amorphous SiO2 with 4.1×10¹⁴ OH/cm², (cyclopentadienyl)trimethoxohafnium adsorbed on a full inhibitor layer of bis(dimethylamino)dimethylsilane (bound by SiMe2(NMe2)2 + H* → SiC4H12N* + C2H7N; 2.1 per nm²), supercell area 1.45 nm², p_gas = 10 Pa / transition-state theory on ωB97M-V//r2SCAN+rVV10 (remark: not checked against measurements; one patch of a glass that a learned potential made; the slab has a lower form; with estimated vibrations) / log10 of the equilibrium fractional coverage by the intact molecule at 250 °C, ignoring reactions: -6.4